Crystal, Space group, Functional, Remark, Formation enthalpy [eV per atom]
AgMgAuSn, F-43m, PBEsol, -, -0.23
Cs2PbSe3, C2/m, LDA, -, -0.78
GaAlP2, Pmn21, PBE, -, -0.53
ordered Ga0.5Al0.5Sb, C2/m, revPBE, doubtful: it includes the strain energy of another functional's geometry, 0.05
RbFePBr, Cc, revPBE, doubtful, -0.49
TiP-type zirconium monoarsenide, P6_3/mmc, r2SCAN, doubtful: it includes the strain energy of another functional's geometry, -1.35
TiNbVN3, C2/m, MACE-MPA-0 (machine-learned potential), -, -1.23
TaMoC2, R-3m, RPBE, doubtful: it includes the strain energy of another functional's geometry, -0.25
SrScIr4, F-43m, SevenNet-l3i5 (machine-learned potential), -, -0.47
PdMnSi, P-62m, PET-OMat-S (machine-learned potential), -, -0.38
HfSiC2, R3m, r2SCAN, doubtful, -0.17
WReSe3Te, P3m1, PBE+D3(BJ), -, -0.25